formula	space group	case	method	result
rock-salt InSb	Fm-3m	+1.5% biaxial strain in the (001) plane, other dimensions held	r²SCAN	mean distance to the nearest neighbour 3.044 Å; shortest distance from In to its first shell of neighbours 3.044 Å; longest distance from In to its first shell of neighbours 3.089 Å
tetragonal Mo₂N	-	(001) in-plane biaxial strain of +2%, no out-of-plane cell relaxation	r²SCAN	mean distance to the nearest neighbour 2.096 Å; shortest distance from N to its first shell of neighbours 2.096 Å; longest distance from N to its first shell of neighbours 2.177 Å
MoReS4	-	sheet, +2.4% biaxial strain in its plane	PBE	mean distance to the nearest neighbour 2.396 Å; height between the outermost atoms 3.137 Å; shortest distance from Mo to its first shell of neighbours 2.407 Å; longest distance from Mo to its first shell of neighbours 2.475 Å
V₂AlO₄	Fd-3m, no. 227	+6.75% shear, axes [110] and [001]	LDA	mean distance to the nearest neighbour 1.815 Å; shortest distance from V to its first shell of neighbours 2.004 Å; longest distance from V to its first shell of neighbours 2.026 Å